First-principles data

Sr2FeMoO6 (P4/mmm)
functional: DFT (r2SCAN)
remark: doubtful
total magnetic moment per atom: 0.4 Bohr magnetons per atom
experiment: Sr2FeMoO6 (double perovskite, I4/m): saturation moment per atom = 0.35 μB (bulk, reduced by Fe/Mo anti-site disorder)